First-principles data

* TiW2N3 (titanium tungsten nitride) in P63mc: DFT-r2SCAN volume per atom 12 A^3/atom
* intermetallic TaMo5 in Cmmm: r2SCAN+SOC volume per atom 16 A^3/atom
* GeSi9 in I-4: PET-OMAD-S (machine-learned potential) single-crystal elastic constant C44 61.45 GPa, Poisson's ratio ν_H in the Hill approximation 0.257, empirical Vickers hardness estimate 7.488 GPa, longitudinal wave velocity of the polycrystalline aggregate 7.542 km/s, polycrystalline shear wave velocity 4.312 km/s, elastic Debye temperature θ_D 523.2 K
* ordered Ga0.25Al0.75P0.75Sb0.25 in Cm: DFT-HSE06 shortest bond length from Al to its first coordination sphere 2.360 angstrom, longest Al–neighbour distance in the first coordination sphere 2.597 angstrom
* LuZn2SbSO5 in P1: MACE-MPA-0+D3(BJ) (machine-learned potential) (remark: without LO-TO splitting) highest optical phonon frequency at Γ 648 cm⁻¹
* Al2GaPO7 in Cm: DFT (LDA) volume per atom 10 A^3/atom
* RbInO2 (rubidium indium oxide) in R3m: TM (remark: doubtful) m_h* (harmonic average over directions) 1.867 m₀
* HgZn4STe4 in R3m: HSEsol calculated direct gap E_g,dir 0.657 eV